First-principles data

| crystal | symmetry | case | theory | result |
|---|---|---|---|---|
| GaAl4P5 | Imm2 | - | hybrid DFT (HSE06) | ε∞ 7.55; refractive index 2.75; birefringence δ 0.003; reflectance R (hν < Eg) 0.217; clamped-ion polarisability 33.6 Å³ per formula unit |
| γ′-Ni3Al | Pm-3m | Ni 2p core level, reference: NiAl, in space group 221 | DFT (r2SCAN) | binding energy relative to the Fermi level 852.34 eV; BE shift -0.46 eV; initial-state CLS -0.13 eV; relaxation contribution to the binding energy shift -0.33 eV |